Relaxed structures from a DFT study of W substituting for Ni at the Σ5 (210)[001] symmetric tilt grain boundary in fluorite NiSi2

They can include metastable forms and reference structures, such as a clean host or a free molecule. Learned potentials proposed many of the starting structures, and made any amorphous part.

A slab (84 Ni and 168 Si atoms), relaxed in r2SCAN with the first 42 atoms held:
252
Lattice="10.7722 0 0 5.3861 12.0437 0 0 0 38.74" pbc="T T F"
Si 4.012 5.509 17.195
Si 6.872 5.541 17.186
Si 9.374 5.605 17.165
Si 12.158 5.59 17.237
Si 12.091 11.531 17.195
Si 6.681 11.626 17.165
Si 9.465 11.612 17.237
Si 14.951 11.562 17.186
Ni 5.518 3.776 17.561
Ni 10.69 3.77 17.592
Ni 7.997 9.792 17.592
Ni 13.597 9.798 17.561
Si 9.658 1.778 18.172
Si 6.965 7.8 18.172
Si 6.601 1.78 18.279
Si 3.908 7.803 18.279
Si 2.777 2.06 18.673
Si 10.856 8.082 18.673
Si 12.164 4.05 19.293
Si 4.039 4.059 19.288
Ni 2.717 5.968 19.281
Si 9.471 10.072 19.293
Si 12.118 10.081 19.288
Ni 10.796 11.989 19.281
Si 9.286 4.133 19.361
Si 6.593 10.155 19.361
Si 6.804 3.947 19.474
Si 14.883 9.969 19.474
Ni 10.624 0.05 19.753
Ni 7.931 6.073 19.753
Si 1.223 1.742 20.458
Si 4.324 1.721 20.476
Ni 6.716 1.801 20.549
Si 9.167 1.834 20.487
Si 12.403 7.743 20.476
Ni 4.023 7.823 20.549
Si 9.302 7.764 20.458
Si 6.474 7.856 20.487
Ni 10.736 3.636 21.116
Ni 8.043 9.658 21.116
Ni 5.267 3.76 21.173
Ni 13.346 9.782 21.173
Si 9.445 1.781 6.524
Si 7.093 8.046 6.487
Si 1.067 2.1 6.749
Si 10.333 4.019 7.002
Ni 10.778 0.02 7.129
Si 8.924 9.237 7.361
Si 6.428 3.977 7.532
Si 6.624 10.193 7.522
Ni 12.447 4.285 7.645
Si 12.445 10.012 7.584
Si 14.811 10.187 7.57
Si 4.06 4.184 7.667
Ni 10.411 10.863 7.736
Ni 8.476 4.849 7.855
Ni 7.877 2.301 8.18
Ni 5.384 8.306 8.192
Ni 10.921 8.398 8.198
Ni 2.822 2.305 8.266
Si 12.2 6.482 8.525
Si 6.627 0.4 8.619
Si 3.971 6.545 8.613
Si 6.885 6.505 8.622
Si 4.094 0.566 8.734
Si 9.449 6.699 8.656
Si 1.458 0.535 8.761
Si 9.343 0.602 8.762
Ni 8.185 10.713 9.295
Ni 10.696 4.808 9.364
Ni 5.38 4.854 9.503
Ni 13.551 10.821 9.505
Si 9.362 3.009 9.812
Si 12.112 3.061 9.839
Si 4.084 8.973 9.928
Si 6.74 8.991 9.916
Si 4.091 2.996 9.994
Si 6.684 2.999 9.959
Si 9.523 8.988 9.959
Si 12.178 9.015 9.97
Ni 10.816 1.196 10.519
Ni 13.457 7.185 10.522
Ni 5.401 1.171 10.59
Ni 8.12 7.24 10.572
Si 9.441 5.423 11.125
Si 12.087 5.424 11.082
Si 6.79 11.414 11.081
Si 9.446 11.422 11.123
Si 6.764 5.45 11.163
Si 4.033 5.452 11.181
Si 12.15 11.451 11.165
Si 14.865 11.472 11.193
Ni 8.101 3.61 11.743
Ni 2.685 3.639 11.762
Ni 5.422 9.643 11.754
Ni 10.809 9.654 11.808
Si 1.349 1.837 12.309
Si 4.038 1.816 12.333
Si 6.756 1.81 12.326
Si 9.458 1.824 12.291
Si 4.052 7.825 12.294
Si 6.76 7.841 12.329
Si 12.146 7.82 12.312
Si 9.449 7.852 12.349
Ni 2.699 0.02 12.918
Ni 10.794 6.052 12.943
Ni 8.1 0.038 12.972
Ni 5.4 6.059 12.972
Si 6.741 4.251 13.514
Si 9.452 4.26 13.51
Si 6.759 10.278 13.532
Si 14.832 10.276 13.522
Si 4.042 4.255 13.568
Si 12.128 4.256 13.565
Si 9.44 10.279 13.575
Si 12.146 10.279 13.588
Ni 5.399 2.437 14.088
Ni 10.774 2.445 14.095
Ni 13.498 8.447 14.077
Ni 8.09 8.468 14.112
Si 1.372 0.68 14.732
Si 6.756 0.654 14.749
Si 9.43 0.664 14.746
Si 6.733 6.682 14.746
Si 9.46 6.701 14.749
Si 4.032 0.67 14.758
Si 4.068 6.668 14.757
Si 12.12 6.691 14.765
Ni 8.095 4.9 15.274
Ni 5.4 10.923 15.288
Ni 2.701 4.899 15.368
Ni 10.781 10.927 15.37
Si 4.077 3.061 15.946
Si 6.769 3.059 15.858
Si 9.422 3.095 15.854
Si 12.104 3.088 15.949
Si 4.079 9.074 15.86
Si 6.73 9.118 15.862
Si 12.162 9.079 15.936
Si 9.418 9.111 15.96
Ni 2.688 1.303 16.542
Ni 10.772 7.326 16.55
Ni 8.094 1.273 16.564
Ni 5.404 7.294 16.568
Si 12.157 5.449 21.508
Si 4.002 5.647 21.487
Si 9.464 11.471 21.507
Si 12.081 11.669 21.487
Si 9.384 5.472 21.585
Si 6.691 11.493 21.585
Si 6.712 5.464 21.665
Si 14.791 11.485 21.666
Ni 2.716 1.216 22.196
Ni 10.795 7.238 22.196
Ni 8.157 1.228 22.425
Ni 5.464 7.251 22.425
Si 1.356 3.011 22.843
Si 6.722 3.004 22.782
Si 9.435 9.033 22.842
Si 14.801 9.027 22.782
Si 4.016 3.033 22.877
Si 9.463 3.026 22.933
Si 6.771 9.048 22.933
Si 12.095 9.055 22.877
Ni 8.104 4.831 23.441
Ni 2.672 4.867 23.364
Ni 5.412 10.854 23.441
Ni 10.752 10.889 23.364
Si 1.389 0.596 24.016
Si 4.038 0.62 24.006
Si 9.468 6.618 24.016
Si 12.117 6.642 24.006
Si 6.737 0.591 24.078
Si 9.473 0.591 24.109
Si 4.043 6.613 24.079
Si 6.78 6.613 24.109
Ni 5.387 2.395 24.643
Ni 13.466 8.417 24.643
Ni 10.85 2.389 24.691
Ni 8.158 8.41 24.69
Si 4.049 4.213 25.195
Si 6.74 4.181 25.232
Si 9.46 4.191 25.241
Si 12.161 4.219 25.221
Si 6.768 10.213 25.241
Si 9.468 10.241 25.22
Si 12.128 10.235 25.195
Si 14.819 10.203 25.232
Ni 10.803 6.004 25.789
Ni 8.11 12.026 25.789
Ni 5.393 5.979 25.869
Ni 13.472 12 25.869
Si 4.072 1.769 26.445
Si 12.151 7.791 26.445
Si 1.395 1.757 26.468
Si 6.737 1.776 26.458
Si 9.444 1.756 26.452
Si 4.044 7.798 26.458
Si 6.751 7.778 26.452
Si 9.474 7.779 26.468
Ni 2.746 3.577 27.003
Ni 8.096 3.551 27.009
Ni 5.403 9.572 27.009
Ni 10.825 9.598 27.003
Si 9.424 5.381 27.587
Si 12.162 5.386 27.581
Si 6.731 11.403 27.587
Si 9.469 11.408 27.581
Si 6.748 5.339 27.677
Si 4.069 5.363 27.678
Si 12.148 11.384 27.678
Si 14.828 11.361 27.677
Ni 10.785 1.12 28.191
Ni 5.409 1.159 28.22
Ni 8.092 7.142 28.191
Ni 13.488 7.181 28.22
Si 1.337 2.936 28.802
Si 9.416 8.958 28.802
Si 4.051 2.943 28.889
Si 9.451 2.913 28.852
Si 6.758 8.934 28.852
Si 12.13 8.965 28.889
Si 6.77 2.967 28.96
Si 4.077 8.988 28.96
Ni 10.788 4.751 29.221
Ni 8.095 10.773 29.22
Ni 5.402 4.742 29.411
Ni 13.481 10.764 29.411
Si 3.985 0.49 29.995
Si 6.826 0.529 30.021
Si 12.064 6.512 29.995
Si 4.132 6.551 30.021
Si 9.498 0.49 30.105
Si 6.805 6.512 30.105
Si 1.238 0.382 30.211
Si 9.318 6.404 30.212
Ni 2.581 2.253 30.549
Ni 10.661 8.275 30.549
Ni 8.193 2.323 30.626
Ni 5.5 8.345 30.626
Si 9.597 4.099 31.179
Si 12.043 4.114 31.161
Si 6.903 10.121 31.179
Si 9.35 10.136 31.16
Si 4.048 4.039 31.254
Si 12.127 10.061 31.253
Ni 2.7 5.903 31.626
Ni 10.78 11.924 31.626
Si 6.528 1.871 32.074
Si 3.835 7.893 32.074
Si 4.156 1.774 32.237
Si 12.235 7.796 32.237

A slab (83 Ni, 168 Si and 1 W atoms), relaxed in r2SCAN with the first 42 atoms held:
252
Lattice="10.7722 0 0 5.3861 12.0437 0 0 0 38.74" pbc="T T F"
Si 4.012 5.509 17.195
Si 6.872 5.541 17.186
Si 9.374 5.605 17.165
Si 12.158 5.59 17.237
Si 12.091 11.531 17.195
Si 6.681 11.626 17.165
Si 9.465 11.612 17.237
Si 14.951 11.562 17.186
Ni 5.518 3.776 17.561
Ni 10.69 3.77 17.592
Ni 7.997 9.792 17.592
Ni 13.597 9.798 17.561
Si 9.658 1.778 18.172
Si 6.965 7.8 18.172
Si 6.601 1.78 18.279
Si 3.908 7.803 18.279
Si 2.777 2.06 18.673
Si 10.856 8.082 18.673
Si 12.164 4.05 19.293
Si 4.039 4.059 19.288
Ni 2.717 5.968 19.281
Si 9.471 10.072 19.293
Si 12.118 10.081 19.288
Ni 10.796 11.989 19.281
Si 9.286 4.133 19.361
Si 6.593 10.155 19.361
Si 6.804 3.947 19.474
Si 14.883 9.969 19.474
Ni 10.624 0.05 19.753
Ni 7.931 6.073 19.753
Si 1.223 1.742 20.458
Si 4.324 1.721 20.476
Ni 6.716 1.801 20.549
Si 9.167 1.834 20.487
Si 12.403 7.743 20.476
Ni 4.023 7.823 20.549
Si 9.302 7.764 20.458
Si 6.474 7.856 20.487
Ni 10.736 3.636 21.116
Ni 8.043 9.658 21.116
Ni 5.267 3.76 21.173
Ni 13.346 9.782 21.173
Si 6.83 7.364 6.329
Si 9.475 1.517 6.489
Si 1.022 1.994 6.808
Si 9.143 8.099 6.775
Ni 8.166 5.756 7.1
Ni 5.389 11.732 7.242
Si 14.308 10.255 7.415
Si 9.804 4.023 7.495
Si 6.545 4.161 7.518
Si 7.271 10.222 7.477
Si 4.021 4.184 7.637
Ni 12.224 4.119 7.712
Ni 9.552 10.173 7.669
Si 11.943 10.297 7.685
W 5.379 8.656 7.791
Ni 8.051 2.389 8.113
Ni 2.847 2.225 8.206
Ni 10.889 8.223 8.236
Si 4.173 0.412 8.553
Si 6.676 0.608 8.646
Si 12.215 6.388 8.559
Si 4.03 6.613 8.562
Si 6.718 6.596 8.721
Si 1.445 0.497 8.808
Si 9.364 0.544 8.799
Si 9.482 6.503 8.77
Ni 10.771 4.758 9.528
Ni 5.374 4.856 9.469
Ni 13.369 10.884 9.509
Ni 8.173 10.843 9.558
Si 6.74 9.047 9.847
Si 1.405 2.985 9.862
Si 4.073 3.002 9.942
Si 6.745 3.033 9.891
Si 9.41 2.97 9.894
Si 9.475 9.008 9.884
Si 14.792 9.05 9.865
Si 12.154 8.991 9.956
Ni 5.428 1.223 10.546
Ni 8.085 7.215 10.539
Ni 13.493 7.186 10.503
Ni 10.781 1.186 10.556
Si 4.038 5.434 11.168
Si 6.743 5.445 11.158
Si 9.434 5.431 11.179
Si 12.153 5.434 11.16
Si 6.75 11.44 11.169
Si 14.811 11.439 11.162
Si 9.508 11.485 11.206
Si 12.093 11.48 11.223
Ni 8.087 3.626 11.74
Ni 5.392 9.643 11.738
Ni 2.711 3.625 11.787
Ni 10.804 9.637 11.805
Si 1.353 1.833 12.322
Si 4.064 1.822 12.311
Si 6.758 1.822 12.318
Si 9.44 1.827 12.321
Si 4.059 7.832 12.269
Si 6.735 7.848 12.294
Si 12.156 7.826 12.299
Si 9.43 7.855 12.313
Ni 2.718 0.048 12.97
Ni 8.095 0.036 12.978
Ni 5.391 6.055 12.963
Ni 10.796 6.074 12.965
Si 6.736 4.255 13.519
Si 9.452 4.268 13.515
Si 6.753 10.287 13.512
Si 14.824 10.274 13.524
Si 4.05 4.25 13.578
Si 12.133 4.263 13.569
Si 9.435 10.275 13.573
Si 12.144 10.265 13.59
Ni 5.41 2.427 14.088
Ni 10.772 2.457 14.099
Ni 13.504 8.441 14.072
Ni 8.069 8.47 14.086
Si 9.43 0.665 14.744
Si 6.728 6.686 14.735
Si 9.452 6.718 14.746
Si 1.374 0.696 14.752
Si 4.042 0.677 14.786
Si 6.755 0.65 14.758
Si 4.067 6.668 14.752
Si 12.122 6.699 14.776
Ni 8.094 4.907 15.271
Ni 5.406 10.929 15.277
Ni 2.701 4.9 15.371
Ni 10.782 10.918 15.369
Si 4.078 3.058 15.945
Si 6.775 3.059 15.861
Si 9.419 3.102 15.858
Si 4.084 9.079 15.857
Si 6.727 9.119 15.855
Si 9.407 9.108 15.95
Si 12.163 9.076 15.94
Si 12.103 3.089 15.953
Ni 2.687 1.307 16.556
Ni 8.097 1.273 16.565
Ni 5.404 7.293 16.567
Ni 10.767 7.329 16.552
Si 12.157 5.449 21.507
Si 4.002 5.647 21.486
Si 9.464 11.47 21.507
Si 12.081 11.669 21.487
Si 9.384 5.471 21.585
Si 6.69 11.493 21.585
Si 6.713 5.463 21.666
Si 14.791 11.485 21.666
Ni 2.716 1.214 22.196
Ni 10.795 7.236 22.196
Ni 8.158 1.228 22.424
Ni 5.465 7.25 22.425
Si 1.356 3.01 22.842
Si 6.722 3.004 22.782
Si 9.435 9.032 22.842
Si 14.801 9.026 22.782
Si 4.016 3.031 22.876
Si 9.464 3.026 22.934
Si 6.771 9.047 22.933
Si 12.096 9.053 22.876
Ni 8.105 4.83 23.442
Ni 2.672 4.866 23.363
Ni 5.412 10.852 23.442
Ni 10.752 10.888 23.363
Si 1.39 0.594 24.016
Si 4.038 0.618 24.006
Si 9.469 6.616 24.016
Si 12.117 6.64 24.006
Si 6.737 0.59 24.078
Si 9.473 0.59 24.109
Si 4.044 6.611 24.078
Si 6.78 6.612 24.109
Ni 5.387 2.393 24.643
Ni 13.467 8.415 24.643
Ni 10.851 2.387 24.69
Ni 8.158 8.409 24.69
Si 4.049 4.211 25.194
Si 6.74 4.179 25.232
Si 9.461 4.19 25.241
Si 12.161 4.217 25.22
Si 6.768 10.211 25.241
Si 9.468 10.239 25.22
Si 12.128 10.233 25.195
Si 14.819 10.201 25.232
Ni 10.804 6.002 25.79
Ni 8.111 12.024 25.789
Ni 5.393 5.976 25.869
Ni 13.472 11.998 25.869
Si 4.073 1.767 26.445
Si 12.152 7.789 26.445
Si 1.395 1.755 26.468
Si 6.737 1.774 26.458
Si 9.445 1.754 26.451
Si 4.044 7.796 26.458
Si 6.751 7.776 26.451
Si 9.475 7.777 26.468
Ni 8.097 3.548 27.009
Ni 2.747 3.575 27.003
Ni 5.404 9.57 27.009
Ni 10.826 9.597 27.003
Si 9.424 5.379 27.587
Si 12.163 5.384 27.581
Si 6.731 11.401 27.587
Si 9.47 11.406 27.581
Si 6.749 5.337 27.677
Si 4.07 5.36 27.678
Si 12.149 11.382 27.678
Si 14.828 11.359 27.677
Ni 10.785 1.118 28.191
Ni 5.41 1.157 28.22
Ni 8.092 7.14 28.191
Ni 13.489 7.178 28.22
Si 1.338 2.934 28.802
Si 9.417 8.955 28.802
Si 4.052 2.941 28.889
Si 9.452 2.91 28.852
Si 6.759 8.932 28.852
Si 12.131 8.963 28.889
Si 6.771 2.964 28.96
Si 4.078 8.986 28.96
Ni 10.788 4.749 29.221
Ni 8.095 10.771 29.221
Ni 5.403 4.74 29.411
Ni 13.482 10.761 29.411
Si 3.986 0.487 29.995
Si 6.826 0.527 30.021
Si 4.133 6.549 30.021
Si 12.065 6.509 29.995
Si 9.499 0.488 30.105
Si 6.806 6.51 30.105
Si 1.239 0.379 30.211
Si 9.318 6.401 30.211
Ni 2.582 2.25 30.549
Ni 10.661 8.272 30.549
Ni 8.194 2.32 30.626
Ni 5.501 8.342 30.626
Si 9.597 4.097 31.179
Si 12.044 4.111 31.161
Si 6.904 10.119 31.179
Si 9.351 10.133 31.16
Si 4.049 4.037 31.253
Si 12.128 10.058 31.253
Ni 2.701 5.9 31.625
Ni 10.78 11.922 31.625
Si 6.529 1.868 32.075
Si 3.836 7.89 32.075
Si 4.157 1.771 32.236
Si 12.236 7.793 32.236
